Within r2SCAN+rVV10, polar orthorhombic (Pca21) ZrO2 with Y on 6.25% of the cation sites and compensating vacancies on 1.56% of the O sites ((001) film at -1% biaxial strain, one quasi-random Zr30Y2O63 cell, uniform polarization reversal with oxygen crossing the cation planes, through Pbcm) is found to have a mean anion displacement relative to the cations of 0.714 angstrom and a mean effective charge of an anion over its switching displacement of -1.98 e.